Simulation summary

Calculations on a neutral Mo-on-Se antisite defect (MoSe) in a sheet of Mo2SeTe3 (periodic cell with 36 atoms) with GGA-PBEsol (remark: doubtful) yield a work function φ of 4.4 eV. With BEEF-vdW, we obtain for a (110) slab of InNb5 (P4/mmm) (slab thickness = 9.6 Å) a work function φ of 4.7 eV.